- (010) Hf3Se4 surface in C2/m, 8.9 Å film: PBEsol work function φ 4.03 eV
- Al12Ga9In3GeAs23 in Cm: HSE06 calculated HOMO-LUMO gap 0.000 eV